formula & space group & system & method & formation energy [eV/atom] \\
\hline
ZrFeP & Pnma & no spin & r2SCAN+rVV10 & -1.0 \\
Ag$_{3}$RbTb$_{2}$Te$_{5}$ & Cmcm, #63 & - & r2SCAN+rVV10 & -1.0 \\